NiTi [P-3] by mBEEF -> density of states N(E) averaged over approximately E_F ± 0.4 eV 1.090 states/eV per atom
CoIrZr₂ [R-3m] by PBEsol -> density of states N(E) averaged over approximately E_F ± 0.4 eV 0.755 states/eV per atom, G_VRH 47.86 GPa, Hill Young's modulus E_H 132.0 GPa, elastic stiffness constant C11 251.4 GPa, elastic stiffness constant C12 151.0 GPa, elastic stiffness constant C13 143.5 GPa
Al₃FeZr₂ [R-3m], uudd state by SOGGA -> density of states N(E) averaged over approximately E_F ± 0.4 eV 0.971 states/eV per atom, maximum local spin moment 1.641 μ_B, ΔE vs. the FM-start solution 21.70 meV per Fe atom
CuAuLi8 [I41/a], -1% biaxial strain in the (001) plane by r2SCAN+SOC -> density of states N(E) averaged over approximately E_F ± 0.4 eV 0.336 states/eV per atom
BC₃Fe₂ [Fmm2] by PBEsol+SOC -> density of states N(E) averaged over approximately E_F ± 0.4 eV 0.460 states/eV per atom, maximum local spin moment 2.025 μ_B, largest single-atom μ_orb (magnitude) 0.077 μ_B
Al₈IrNi₂PtRu₄ [Fmm2] by v2-sregTM -> density of states N(E) averaged over approximately E_F ± 0.4 eV 0.270 states/eV per atom
CoCu₂O₃ [Pmmn] by r2SCAN -> density of states N(E) averaged over approximately E_F ± 0.4 eV 0.322 states/eV per atom, spin polarization around the Fermi energy -12.81 %, maximum local spin moment 2.670 μ_B
Au₅Mn [Pmmn], +2.4% (100) biaxial strain, out-of-plane dimension fixed by PBEsol -> density of states N(E) averaged over approximately E_F ± 0.4 eV 0.385 states/eV per atom, spin polarization around the Fermi energy -26.77 %, maximum local spin moment 4.022 μ_B, average in-plane stress (tensile positive) 6.970 GPa
V2Pt2Se7Te [P3m1], spins ferromagnetic by vdW-DF2 -> density of states N(E) averaged over approximately E_F ± 0.4 eV 0.493 states/eV per atom, spin polarization around the Fermi energy 70.82 %, maximum local spin moment 1.440 μ_B
Fe₆Mg₂Pb₃Sn [Imm2], at 9 gigapascals by PBEsol -> density of states N(E) averaged over approximately E_F ± 0.4 eV 0.706 states/eV per atom, spin polarization around the Fermi energy -41.48 %, maximum local spin moment 1.873 μ_B
Mo₃Se₂Te₆Ti [P3m1], biaxially strained by -0.5% in the (0001) plane by r2SCAN -> density of states N(E) averaged over approximately E_F ± 0.4 eV 0.261 states/eV per atom
Al₆Co₂IrRh₂Ru [Pmm2], 33% unlike-species pairs, Pmm2 ordering by HSEsol -> density of states N(E) averaged over approximately E_F ± 0.4 eV 0.139 states/eV per atom
ZrNbZn6 [Amm2] by PBEsol -> density of states N(E) averaged over approximately E_F ± 0.4 eV 0.514 states/eV per atom
Nb₂SSeTe₂ [P3m1], biaxially strained by -0.5% in the (0001) plane by LDA -> density of states N(E) averaged over approximately E_F ± 0.4 eV 0.782 states/eV per atom
S₂Sc₃Te [P-3m1], biaxially strained by -1.5% in the (0001) plane by rev-vdW-DF2 -> density of states N(E) averaged over approximately E_F ± 0.4 eV 0.585 states/eV per atom, ΔE vs. the undeformed cell 3.819 meV/atom, average in-plane stress (tensile positive) -1.844 GPa
Co₁₃Rh₃ [Cmm2] by BEEF-vdW -> density of states N(E) averaged over approximately E_F ± 0.4 eV 1.067 states/eV per atom, spin polarization around the Fermi energy -36.31 %, maximum local spin moment 1.680 μ_B
parkerite-type Bi₂Pd₃Se₂, +1.5% uniaxial deformation along [001], cell otherwise fixed by vdW-DF -> density of states N(E) averaged over approximately E_F ± 0.4 eV 0.386 states/eV per atom, ΔE vs. the undeformed cell 1.251 meV/atom, longitudinal stress in uniaxial tension (+) or compression (−) 1.072 GPa
Cr₃Mo₃Si₂ [R-3], uniaxially strained by -1% along [1-100] by r2SCAN -> density of states N(E) averaged over approximately E_F ± 0.4 eV 0.588 states/eV per atom, ΔE vs. the undeformed cell 1.434 meV/atom, longitudinal stress in uniaxial tension (+) or compression (−) -3.544 GPa
Ge₃Pd₂Zr [I4/mmm] by PBEsol -> density of states N(E) averaged over approximately E_F ± 0.4 eV 0.380 states/eV per atom
AgTi [R-3m] by AM05 -> density of states N(E) averaged over approximately E_F ± 0.4 eV 1.223 states/eV per atom
CuMnPt₁₂Ta₂ [I4/mmm], biaxially strained by -0.5% in the (001) plane by r2SCAN -> density of states N(E) averaged over approximately E_F ± 0.4 eV 0.573 states/eV per atom, spin polarization around the Fermi energy 6.03 %, maximum local spin moment 4.142 μ_B
Al₂AuPd [P-3m1] by TM -> density of states N(E) averaged over approximately E_F ± 0.4 eV 0.418 states/eV per atom
V2MoSi5C8 [R3m] by r2SCAN -> density of states N(E) averaged over approximately E_F ± 0.4 eV 0.352 states/eV per atom
Pb4Ge7C5 [Pm], at 10 GPa by TM -> density of states N(E) averaged over approximately E_F ± 0.4 eV 0.270 states/eV per atom